a-HfO2 (F coverage: 6.7 nm⁻²), reaction [C4H9S]* + MoCl5 → Cl* + [C4H9S]MoCl4 at a full inhibitor layer of butanethiol (bound by BuSH + F* → C4H9S* + HF; 4.2 per nm²), less one molecule per cell,, 1.19 nm² periodic slab model by optB88-vdW//r2SCAN+rVV10 (remark: not checked against measurements; one patch of a glass that a learned potential made; the slab has a lower form) -> reaction energy from the separated reactants to the adsorbed products -1.34 eV, E(separated products) − E(separated reactants) 0.02 eV
clean (100)-oriented TiN surface, reaction Mo(MeCp)(CO)2(NO) → O* + C8H7MoNO2* (Mo(MeCp)(CO)2(NO) = dicarbonyl(methylcyclopentadienyl)(nitrosyl)molybdenum) at a full inhibitor layer of aniline (bound by aniline → C6H6N* + ½ H2; 4.5 per nm²), less one molecule per cell,, 1.78 nm² periodic slab model by rev-vdW-DF2//r2SCAN+rVV10 (remark: not checked against measurements; other bonds change too) -> reaction energy from the separated reactants to the adsorbed products -2.59 eV
OCH3-terminated α-cristobalite SiO2(101) (4.9 OCH3/nm²), reaction C-H* + RuO4 → C-(RuO4·H)*, 1.63 nm² periodic slab model by rev-vdW-DF2//r2SCAN+rVV10 (remark: not checked against measurements) -> reaction energy from the separated reactants to the adsorbed products, with the surface annealed -1.32 eV
bare Ru(0001), reaction Cu(hfac)2 → C10HCuF12O4* + H* (by C-H scission; Cu(hfac)2 = bis(hexafluoroacetylacetonato)copper) at a full inhibitor layer of (dimethylamino)trimethylsilane (bound by SiMe3(NMe2) → SiC5H14N* + ½ H2; 1.9 per nm²), 1.57 nm² cell by optB88-vdW//r2SCAN+rVV10 (remark: not checked against measurements; the inhibitors move aside, over an unknown barrier) -> reaction energy from the separated reactants to the adsorbed products -1.18 eV
bare (111) face of copper, reaction HfCl4 → HfCl3* + Cl* at a full inhibitor layer of benzoic acid (bound by PhCOOH → C7H5O2* + ½ H2; 5.4 per nm²), 1.48 nm² periodic slab model by optB88-vdW//r2SCAN+rVV10 (remark: not checked against measurements; includes a rearrangement of the surface; the inhibitors move aside, over an unknown barrier) -> reaction energy from the separated reactants to the adsorbed products -0.12 eV